Simulation summary

magnesia, B<sub>Mg</sub>-V<sub>Mg</sub> complex, charge 0, spin 1/2, about Cs symmetry, nucleus: O with 5 Mg at 2.02 to 2.07 Å, 3.06 Å from the atom with the most spin, mean of 2 alike; hybrid DFT (HSE06) (remark: HSE06, which gave the structure, may spread the hole too far); p contribution to the site's PAW-sphere spin magnetisation 0.035 electrons
monoclinic HfO2 (space group P21/c), Ca on Hf's site next to interstitial Cu, charge 0, spin 1/2, about C1 symmetry, nucleus: O with 1 Cu at 1.94 Å and 3 Hf at 2.15 to 2.21 Å, 1.94 Å from the atom with the most spin; hybrid DFT (HSE06); p contribution to the site's PAW-sphere spin magnetisation 0.072 electrons
HfZrO4 (space group Pc), W on Hf's site next to a vacancy of O, polar orthorhombic phase, Hf and Zr in alternate (001) planes, charge 0, spin 1, on the O site with 2 Hf and 2 Zr at a mean 2.19 Å, about C1 symmetry, nucleus: O with 1 Hf at 2.14 Å, 2 Zr at 2.15 to 2.21 Å and 1 W at 2.17 Å, 2.17 Å from the atom with the most spin; hybrid DFT (HSE06); p contribution to the site's PAW-sphere spin magnetisation 0.001 electrons
β-gallium(III) oxide, N<sub>O</sub>-Zn<sub>Ga</sub> complex, charge +2, spin 1, on the Ga site with 4 O at a mean 1.84 Å and the O site with 3 Ga at a mean 1.91 Å, about C1 symmetry, nucleus: O with 3 Ga at 1.85 to 1.94 Å, 2.68 Å from the atom with the most spin; hybrid DFT (HSE06) (remark: the ground state is unsure); p contribution to the site's PAW-sphere spin magnetisation 0.024 electrons
aluminum nitride, Ga<sub>Al</sub>-V<sub>Al</sub> complex, charge 0, spin 3/2, about Cs symmetry, nucleus: N with 3 Al at 1.86 Å, 3.37 Å from the atom with the most spin; hybrid DFT (HSE06); p contribution to the site's PAW-sphere spin magnetisation 0.377 electrons
c-boron nitride, N<sub>B</sub>, charge -1, spin 1/2, about Cs symmetry, nucleus: N with 1 N at 1.43 Å and 3 B at 1.54 to 1.61 Å, 2.87 Å from the atom with the most spin, mean of 2 alike; hybrid DFT (HSE06); p contribution to the site's PAW-sphere spin magnetisation 0.025 electrons
m-zirconium dioxide, Pd<sub>Zr</sub>, charge -1, spin 1/2, about C1 symmetry, nucleus: O with 3 Zr at 2.15 to 2.36 Å and 1 Pd at 2.19 Å, 2.19 Å from the atom with the most spin; hybrid DFT (HSE06); p contribution to the site's PAW-sphere spin magnetisation 0.010 electrons